BaInAs (space group Pnma) by r2SCAN+rVV10 → occupied As 4s band center relative to the Fermi level -10.73 eV, electron occupation of the 4p subshell per arsenic atom 4.4, occupied As 4p band center relative to the Fermi level -2.49 eV
MgPdPt<sub>4</sub>As (space group P4/mmm) by DFT (r2SCAN) → electron occupation of the 4p subshell per arsenic atom 3.4, occupied As 4p band center relative to the Fermi level -5.51 eV
Pd<sub>4</sub>InSn (space group C2/m) by DFT (r2SCAN) → real dielectric function ε<sub>1</sub>(633 nm) -6.9, absorptive part ε<sub>2</sub> of the complex permittivity for 633 nm light 9.2
Rb2NiCo2S4 (space group Fmmm) by DFT (r2SCAN) → V<sub>zz</sub>(S) 3.56 ×10²¹ V/m², asymmetry parameter η of the S EFG tensor 0.98, absolute value of the nuclear quadrupole coupling constant of sulfur 5.98 MHz, highest nuclear quadrupole resonance frequency of sulfur 3.44 MHz
Y<sub>6</sub>NiSi<sub>2</sub>S<sub>14</sub> (space group P3) by hybrid DFT (HSE06) → computed lowest direct bandgap 3.05 eV
Sr<sub>2</sub>NiPt<sub>3</sub>Ga<sub>4</sub> (space group P-4m2) by DFT (r2SCAN) → bare plasma frequency ω<sub>pl</sub> 4.42 eV, rms Fermi velocity ⟨v_F²⟩^(1/2) 5.34 ×10⁵ m/s, ρλ 14.2 ×10⁻¹⁶ Ω m², ω<sub>p</sub>,min 3.14 eV, largest intraband plasma frequency 4.93 eV, ρ<sub>0λ</sub> along the best axis 11.0 ×10⁻¹⁶ Ω m²
Na2ZnSnO4 (space group P2/m) by r2SCAN with spin–orbit coupling → spin splitting of the valence band 0.00 meV, k-linear spin-splitting coefficient of the valence band 0.00 eV Å, conduction-band spin splitting 0.00 meV, coefficient α of the linear-in-k spin splitting in the conduction band 0.00 eV Å
ZrPO<sub>4</sub> (space group Cm) by DFT (r2SCAN) → bulk modulus B 88 GPa